First-principles data

Task: estimate the transition-state theory on optB88-vdW//r²SCAN+rVV10 (no better than guessing on published processes) result for the initial uptake of tricarbonyl(trimethylenemethane)ruthenium after the inhibitor 3-hexyne (100 Pa; a full layer wherever it stays) on clean TiN(100) vs. a-SiO2 with 4.1 OH/nm² (partial pressure of the precursor: 10 Pa) (remark: r2SCAN+rVV10 missed its lab check on sticking probabilities; first steps on ideal surfaces, not a film's selectivity; one patch of a glass that a learned potential made; the limits are for a further step that takes 1 s or no time; the reference surface relaxed to a lower form; the slab has a lower form; this approach missed its lab check on selectivity; uptake on TiN(100) is rough).
Answer: lower limit of the base-10 logarithm of the rate of uptake on TiN(100) relative to that on SiO2 at 150 °C -17.6, lower limit of the base-10 logarithm of the rate of uptake on TiN(100) relative to that on SiO2 at 250 °C -16.7, lower limit of the base-10 logarithm of the rate of uptake on TiN(100) relative to that on SiO2 at 350 °C -15.9, log10(r_TiN(100)/r_SiO2) upper bound (150 °C) -14.9, log10(r_TiN(100)/r_SiO2) upper bound (250 °C) -10.1 and log10(r_TiN(100)/r_SiO2) upper bound (350 °C) -6.6